Relaxed structures from a DFT study of interstitial Li at the In core of the perfect 60° dislocation in InP (F-43m)

They can include metastable forms and reference structures, such as a clean host or a free molecule. Learned potentials proposed many of the starting structures, and made any amorphous part.

The defect in the dipole's cell (In288LiP288, charge -1), relaxed in r2SCAN:
577
Lattice="19.6787 -20.5315 -0.9592 23.5939 20.5315 0.4259 0 0 16.707" pbc="T T T"
P 23.93 -3.852 -0.06
In 19.053 -2.977 -0.065
P 16.712 -3.885 0.042
In 26.343 -2.984 -0.049
P 21.71 -7.26 0.126
P 29.092 -7.183 0.141
In 24.115 -6.409 0.094
P 31.571 -3.55 0.085
P 21.515 -17.529 0.211
In 23.974 -16.654 0.205
P 24.137 -14.087 0.226
In 26.584 -13.253 0.23
P 26.644 -10.667 0.194
In 21.774 -9.818 0.202
In 29.079 -9.793 0.217
In 16.907 -6.423 0.21
In 31.514 -6.196 0.192
P 11.424 -0.632 0.24
In 16.789 -16.683 0.27
P 16.942 -14.131 0.341
In 19.336 -13.244 0.265
P 19.375 -10.689 0.264
In 14.618 -9.856 0.403
P 14.552 -7.325 0.413
In 34.183 -2.818 0.373
P 12.242 -10.723 0.542
In 12.066 -3.085 0.456
In 37.438 0.444 0.546
In 9.829 -6.618 0.646
P 42.155 -0.47 0.574
P 34.903 -0.313 0.701
P 7.412 -7.327 0.772
P 9.807 -4.129 0.803
P 37.988 2.947 0.777
In 5.363 -2.93 0.933
In 35.842 7.289 0.9
In 31.452 0.714 1.041
In 33.399 4.041 0.981
P 33.431 6.558 1.019
P 6.043 -0.444 1.141
In 1.331 0.47 1.104
In 31.013 10.687 1.116
In 8.576 0.387 1.165
P 9.213 2.902 1.195
P 31.028 3.25 1.182
In 28.645 7.376 1.209
P 28.609 9.9 1.225
In 11.796 3.61 1.28
P 11.773 6.258 1.257
P 26.305 6.419 1.32
In 14.188 7.213 1.323
P 14.207 9.83 1.257
P 21.488 9.805 1.345
In 16.644 10.671 1.326
In 23.887 10.687 1.316
P 23.954 13.247 1.347
P 16.731 13.258 1.32
In 26.347 14.155 1.304
P 16.855 2.954 1.447
In 26.457 3.867 1.377
P 19.114 6.387 1.387
In 21.522 7.242 1.379
In 19.188 14.056 1.351
P 19.452 16.616 1.373
P 26.55 16.705 1.394
In 21.898 17.539 1.422
P 14.923 -0.558 1.469
P 24.104 2.96 1.484
In 19.265 3.82 1.48
In 17.264 0.402 1.634
P 22.146 -0.467 1.724
P 29.271 -0.385 1.739
In 24.51 0.424 1.718
P 20.28 -3.854 2.044
In 22.663 -2.991 2.003
P 27.677 -3.801 2.073
In 15.504 -3.007 2.112
In 30.099 -2.816 2.088
P 25.373 -7.245 2.193
In 20.485 -6.405 2.209
In 27.794 -6.369 2.211
P 17.925 -17.571 2.348
In 20.348 -16.661 2.304
P 20.518 -14.103 2.347
In 22.936 -13.232 2.314
P 22.989 -10.668 2.292
P 30.282 -10.714 2.318
In 25.411 -9.816 2.274
P 18.107 -7.284 2.299
P 32.74 -7.142 2.301
In 15.778 -13.258 2.439
In 18.18 -9.833 2.356
In 35.214 -6.373 2.443
P 15.799 -10.715 2.478
In 13.363 -6.483 2.514
P 13.225 -3.962 2.523
P 35.428 -3.77 2.48
In 38.058 -3.111 2.547
In 11.047 -9.914 2.646
P 38.555 -0.528 2.649
P 11.017 -7.404 2.716
Li 35.99 -1.154 2.684
In 41.026 0.43 2.658
In 6.288 -6.44 2.88
In 8.779 -3.175 2.92
In 36.869 3.866 2.874
P 6.377 -3.905 3.003
In 33.567 0.678 2.979
P 34.482 3.096 3.042
P 36.99 6.405 2.968
In 32.239 7.374 3.119
P 2.454 -0.425 3.19
In 4.923 0.467 3.226
P 32.216 9.891 3.187
P 9.528 -0.732 3.284
P 5.479 2.998 3.251
In 7.991 3.801 3.279
In 29.9 4.088 3.263
P 8.106 6.387 3.283
P 29.839 6.601 3.289
In 10.571 7.196 3.332
In 27.443 10.732 3.331
In 13.009 10.761 3.33
In 13.56 0.257 3.432
P 13.138 2.841 3.39
P 15.45 6.37 3.427
In 25.116 7.275 3.412
P 17.862 9.808 3.42
P 25.067 9.829 3.399
In 20.287 10.653 3.435
P 20.371 13.22 3.45
P 27.481 13.271 3.382
In 22.788 14.106 3.444
P 27.631 3.021 3.484
In 15.554 3.781 3.503
P 22.735 6.391 3.472
In 17.875 7.23 3.466
P 23.022 16.664 3.515
In 25.442 17.592 3.495
P 20.515 2.965 3.588
In 22.9 3.834 3.561
P 18.541 -0.459 3.767
P 25.729 -0.462 3.841
In 20.915 0.421 3.783
In 28.057 0.501 3.763
P 23.935 -3.845 4.117
In 19.054 -2.976 4.112
In 26.345 -2.969 4.119
P 16.714 -3.883 4.219
P 31.581 -3.553 4.243
P 21.712 -7.257 4.303
P 29.095 -7.181 4.313
In 24.118 -6.403 4.269
P 21.512 -17.529 4.387
In 16.792 -16.68 4.447
In 23.972 -16.654 4.381
P 24.136 -14.087 4.402
In 26.584 -13.252 4.407
In 19.336 -13.242 4.441
P 19.376 -10.687 4.44
P 26.645 -10.666 4.37
In 21.775 -9.816 4.378
In 29.08 -9.792 4.394
In 16.909 -6.421 4.387
In 31.52 -6.201 4.364
P 11.424 -0.632 4.416
P 16.943 -14.129 4.516
In 14.623 -9.851 4.577
P 14.554 -7.322 4.589
In 12.066 -3.086 4.633
In 34.194 -2.898 4.601
P 12.247 -10.714 4.716
P 42.137 -0.464 4.749
In 9.828 -6.618 4.823
P 35.063 -0.414 4.809
In 37.527 0.445 4.798
P 37.99 2.963 4.946
P 7.412 -7.329 4.95
P 9.806 -4.129 4.98
In 5.364 -2.931 5.11
In 33.428 4.1 5.132
In 35.852 7.3 5.069
P 33.433 6.603 5.197
P 6.048 -0.445 5.317
In 8.579 0.387 5.342
In 1.32 0.47 5.277
P 31.063 3.27 5.322
In 31.016 10.683 5.295
In 31.551 0.786 5.41
P 9.215 2.902 5.372
P 11.773 6.258 5.433
In 28.655 7.368 5.399
P 14.207 9.831 5.433
P 28.613 9.894 5.412
In 11.797 3.61 5.456
P 26.306 6.43 5.504
In 14.188 7.213 5.498
P 21.488 9.805 5.525
In 16.644 10.674 5.499
In 23.887 10.686 5.495
P 23.955 13.245 5.526
P 16.728 13.262 5.498
In 26.348 14.154 5.483
P 14.922 -0.558 5.646
P 16.855 2.954 5.624
In 26.446 3.883 5.557
P 19.114 6.386 5.564
In 21.522 7.242 5.557
In 19.185 14.059 5.551
P 19.449 16.619 5.641
P 26.551 16.704 5.574
In 21.895 17.542 5.62
P 24.103 2.961 5.667
In 19.265 3.82 5.657
P 29.369 -0.384 5.841
In 17.263 0.402 5.812
P 22.159 -0.461 5.909
In 24.527 0.426 5.904
P 20.284 -3.85 6.221
P 27.689 -3.788 6.241
In 22.667 -2.986 6.179
In 15.504 -3.008 6.289
In 30.126 -2.844 6.262
P 25.38 -7.237 6.368
In 20.489 -6.4 6.385
In 27.802 -6.362 6.383
P 17.93 -17.567 6.525
In 20.349 -16.657 6.482
P 20.52 -14.099 6.523
In 22.937 -13.228 6.49
P 22.992 -10.663 6.468
P 30.277 -10.72 6.495
In 18.185 -9.827 6.534
In 25.414 -9.81 6.45
P 18.111 -7.279 6.476
P 32.729 -7.157 6.476
In 15.79 -13.246 6.617
In 35.202 -6.393 6.629
P 15.804 -10.705 6.654
In 13.363 -6.485 6.691
P 13.225 -3.963 6.699
P 35.397 -3.819 6.679
In 37.905 -2.994 6.737
In 11.047 -9.917 6.822
P 11.017 -7.407 6.893
P 38.595 -0.499 6.87
In 41.036 0.433 6.858
In 33.888 0.643 6.914
In 6.288 -6.441 7.057
In 8.779 -3.176 7.097
In 36.901 3.897 7.055
P 37.001 6.43 7.142
P 6.376 -3.905 7.181
P 34.519 3.123 7.184
In 32.244 7.372 7.309
P 2.456 -0.423 7.358
In 4.925 0.467 7.398
P 5.479 2.998 7.426
In 29.921 4.028 7.438
P 32.215 9.888 7.37
P 9.526 -0.733 7.463
In 7.99 3.8 7.455
P 8.104 6.386 7.459
P 29.858 6.551 7.468
In 10.569 7.192 7.509
In 27.443 10.733 7.511
In 13.004 10.752 7.507
In 13.558 0.256 7.608
P 13.136 2.84 7.567
P 15.449 6.37 7.604
In 17.873 7.23 7.641
In 25.113 7.278 7.595
P 17.86 9.808 7.594
P 25.067 9.831 7.581
In 20.285 10.65 7.616
P 20.374 13.214 7.637
P 27.481 13.271 7.562
In 22.787 14.105 7.622
P 27.637 3.018 7.655
In 15.553 3.781 7.68
In 22.898 3.838 7.74
P 22.732 6.393 7.652
P 23.029 16.663 7.701
In 25.445 17.594 7.675
P 20.514 2.966 7.766
P 18.541 -0.458 7.944
In 28.157 0.519 7.901
P 25.814 -0.449 8.005
In 20.915 0.423 7.96
P 23.944 -3.837 8.292
In 19.055 -2.975 8.289
In 26.358 -2.969 8.294
In 24.124 -6.397 8.444
P 16.714 -3.883 8.396
P 31.579 -3.557 8.426
P 26.644 -10.665 8.546
P 21.717 -7.252 8.479
P 29.093 -7.182 8.489
In 31.519 -6.207 8.539
P 21.518 -17.527 8.562
In 16.79 -16.684 8.622
In 23.975 -16.652 8.557
P 24.138 -14.085 8.578
In 26.584 -13.251 8.583
In 19.338 -13.241 8.618
P 19.379 -10.684 8.617
In 21.778 -9.812 8.555
In 29.08 -9.793 8.57
In 16.908 -6.422 8.563
P 11.422 -0.634 8.594
P 16.944 -14.129 8.694
In 34.199 -2.871 8.75
In 14.62 -9.854 8.755
P 14.553 -7.324 8.766
In 12.066 -3.087 8.809
P 12.243 -10.72 8.894
P 42.176 -0.475 8.922
In 37.443 0.435 8.935
In 9.829 -6.621 9
P 34.965 -0.387 8.97
P 7.412 -7.331 9.128
P 37.986 2.952 9.125
P 9.807 -4.131 9.156
In 35.849 7.292 9.248
In 5.364 -2.929 9.289
In 33.447 4.044 9.307
P 33.437 6.557 9.373
P 6.043 -0.443 9.495
In 8.575 0.386 9.519
In 1.342 0.471 9.454
P 9.213 2.901 9.549
P 31.084 3.202 9.522
In 31.014 10.683 9.474
In 11.795 3.609 9.633
P 11.772 6.256 9.61
In 28.662 7.348 9.565
P 14.206 9.827 9.61
P 28.616 9.876 9.584
In 26.457 3.871 9.746
P 19.111 6.388 9.741
P 26.31 6.419 9.678
In 14.186 7.211 9.676
In 21.518 7.243 9.736
P 21.486 9.805 9.705
In 16.645 10.665 9.679
In 23.884 10.689 9.673
P 16.73 13.246 9.675
P 23.954 13.247 9.706
In 19.175 14.085 9.718
In 26.345 14.158 9.66
P 14.92 -0.559 9.822
P 16.853 2.954 9.8
P 24.11 2.957 9.838
In 19.262 3.822 9.833
P 19.409 16.647 9.774
P 26.551 16.707 9.754
In 21.865 17.542 9.787
In 17.26 0.402 9.987
P 22.179 -0.458 10.074
P 29.333 -0.413 10.068
In 24.554 0.424 10.056
P 20.287 -3.847 10.397
P 27.688 -3.796 10.422
In 22.671 -2.985 10.355
In 31.44 0.851 10.393
P 25.378 -7.238 10.545
In 15.503 -3.008 10.465
In 30.132 -2.878 10.459
P 22.992 -10.663 10.645
In 25.414 -9.811 10.627
In 20.491 -6.398 10.561
In 27.801 -6.369 10.561
P 17.936 -17.567 10.698
In 20.352 -16.656 10.655
P 20.523 -14.098 10.699
In 22.939 -13.228 10.667
P 30.277 -10.72 10.671
In 18.187 -9.824 10.71
P 18.112 -7.277 10.652
P 32.729 -7.158 10.653
In 15.796 -13.241 10.794
P 15.806 -10.701 10.831
In 35.202 -6.392 10.794
P 35.401 -3.818 10.831
In 13.362 -6.485 10.868
P 13.224 -3.964 10.876
In 37.914 -2.997 10.906
In 11.046 -9.918 11
P 38.607 -0.497 10.984
In 41.044 0.433 11.002
P 11.016 -7.408 11.07
In 6.288 -6.441 11.233
In 34.068 0.659 11.16
In 36.929 3.909 11.234
In 8.781 -3.177 11.273
P 37.007 6.439 11.324
P 6.38 -3.905 11.357
P 34.543 3.151 11.39
P 2.456 -0.423 11.544
In 32.252 7.362 11.479
P 32.217 9.879 11.543
P 9.526 -0.733 11.639
In 4.924 0.468 11.58
P 5.479 2.999 11.604
In 7.99 3.801 11.632
In 29.934 4.037 11.641
P 8.104 6.386 11.636
P 29.861 6.553 11.645
P 13.136 2.84 11.744
In 10.569 7.192 11.685
In 27.442 10.732 11.677
In 13.003 10.751 11.683
P 27.482 13.27 11.733
In 13.558 0.256 11.786
P 27.649 3.005 11.838
P 15.448 6.37 11.781
P 22.734 6.388 11.824
In 17.872 7.231 11.821
In 25.114 7.272 11.768
P 17.86 9.808 11.776
P 25.068 9.825 11.753
In 20.281 10.661 11.79
P 20.365 13.227 11.805
In 22.78 14.112 11.799
In 25.432 17.596 11.848
P 20.514 2.965 11.939
In 15.552 3.782 11.857
In 22.899 3.832 11.913
P 23.012 16.669 11.87
P 18.542 -0.459 12.114
In 20.917 0.421 12.123
In 28.099 0.491 12.136
P 25.769 -0.467 12.19
P 23.938 -3.844 12.469
In 19.055 -2.976 12.465
In 26.352 -2.983 12.477
In 24.12 -6.403 12.623
P 16.713 -3.884 12.572
P 31.582 -3.563 12.616
P 21.513 -17.528 12.74
In 23.972 -16.653 12.734
P 26.643 -10.667 12.723
In 21.778 -9.814 12.732
In 29.079 -9.795 12.747
P 21.714 -7.254 12.656
P 29.092 -7.184 12.669
In 16.907 -6.422 12.74
In 31.519 -6.213 12.72
In 16.804 -16.68 12.798
P 24.136 -14.086 12.755
In 26.583 -13.252 12.76
In 19.342 -13.24 12.794
P 19.379 -10.684 12.794
P 11.422 -0.634 12.771
P 16.949 -14.127 12.87
In 14.618 -9.855 12.932
P 14.552 -7.324 12.942
In 34.214 -2.912 12.915
In 12.066 -3.087 12.986
P 12.241 -10.723 13.072
P 35.139 -0.475 13.131
P 42.146 -0.463 13.1
In 37.567 0.425 13.092
In 9.828 -6.621 13.177
P 7.412 -7.333 13.303
P 9.807 -4.131 13.334
P 38.006 2.955 13.305
In 35.844 7.289 13.429
In 5.364 -2.929 13.461
In 33.408 4.046 13.504
In 1.323 0.471 13.631
P 33.429 6.559 13.554
In 31.016 10.68 13.648
P 6.045 -0.443 13.673
In 8.577 0.387 13.696
P 9.213 2.902 13.725
P 31.065 3.159 13.727
In 28.65 7.365 13.733
In 11.796 3.61 13.81
P 11.772 6.257 13.787
P 14.206 9.83 13.788
P 28.612 9.89 13.753
In 23.885 10.686 13.845
In 26.347 14.156 13.832
In 26.461 3.863 13.927
P 19.113 6.386 13.918
P 26.308 6.414 13.851
In 14.187 7.213 13.853
In 21.52 7.24 13.908
P 21.488 9.802 13.873
In 16.643 10.674 13.856
P 23.955 13.245 13.875
P 16.722 13.259 13.854
In 19.17 14.09 13.892
P 26.552 16.705 13.92
P 14.922 -0.558 13.998
P 16.854 2.953 13.976
P 24.107 2.96 14.013
In 19.263 3.819 14.009
P 19.405 16.653 13.953
In 21.861 17.55 13.962
P 22.15 -0.466 14.247
In 17.264 0.401 14.161
In 24.515 0.424 14.234
P 29.318 -0.412 14.268
In 22.666 -2.989 14.533
P 20.283 -3.852 14.573
P 27.679 -3.802 14.603
In 15.504 -3.008 14.642
In 30.118 -2.868 14.639
In 31.486 0.769 14.597
P 25.374 -7.244 14.723
In 20.488 -6.402 14.738
In 27.797 -6.373 14.742
In 20.351 -16.657 14.836
In 22.938 -13.23 14.845
P 22.99 -10.666 14.822
P 30.277 -10.719 14.849
In 25.413 -9.815 14.805
P 18.109 -7.279 14.828
P 32.726 -7.154 14.837
P 17.932 -17.567 14.882
P 20.52 -14.1 14.878
In 18.186 -9.826 14.886
In 15.796 -13.241 14.969
P 15.805 -10.702 15.008
In 13.363 -6.485 15.045
In 35.197 -6.384 14.98
P 35.388 -3.807 15.033
P 13.225 -3.963 15.053
In 37.899 -2.993 15.076
In 11.047 -9.917 15.178
P 11.017 -7.407 15.247
P 38.596 -0.499 15.206
In 41.035 0.435 15.2
In 34.145 0.662 15.188
In 6.287 -6.44 15.408
In 8.779 -3.175 15.45
In 36.925 3.91 15.407
P 6.377 -3.904 15.532
P 37.007 6.439 15.501
P 34.541 3.151 15.564
P 2.451 -0.423 15.717
In 32.244 7.367 15.659
P 32.217 9.884 15.721
P 9.528 -0.732 15.816
In 4.921 0.468 15.755
P 5.478 2.998 15.781
In 7.99 3.8 15.809
In 29.92 4.082 15.801
P 8.104 6.385 15.813
P 29.843 6.591 15.813
P 13.137 2.841 15.921
In 10.569 7.192 15.863
In 25.115 7.273 15.942
P 25.066 9.827 15.928
In 27.44 10.735 15.852
In 13.003 10.754 15.861
P 27.48 13.273 15.909
In 13.56 0.257 15.962
P 27.651 2.993 16.012
In 15.554 3.781 16.034
P 15.449 6.37 15.958
P 22.733 6.39 16
In 17.874 7.231 15.996
P 17.861 9.809 15.95
In 20.286 10.65 15.96
P 20.374 13.215 15.966
In 22.788 14.107 15.97
P 23.028 16.665 16.031
In 25.445 17.593 16.019
P 20.513 2.964 16.116
In 22.898 3.833 16.09
P 18.537 -0.461 16.293
In 20.911 0.42 16.305
In 28.043 0.456 16.319
P 25.713 -0.48 16.359
